compound	space group	theory	result
Te3Zr	P21/m, #11	r²SCAN+rVV10	exfoliation energy 23.9 meV/Å²; exfoliation energy without the dispersion term 6.61 meV/Å²
CrTe4Zr	P2/m, #10	r²SCAN+rVV10	exfoliation energy 21.1 meV/Å²; exfoliation energy without the dispersion term 5.28 meV/Å²
1T-HfTe2	P-3m1, #164	r²SCAN+rVV10	exfoliation energy 19.6 meV/Å²; exfoliation energy without the dispersion term 5.03 meV/Å²
CNb2S2	R-3m, #166	r²SCAN+D4	exfoliation energy 20.08 meV/Å²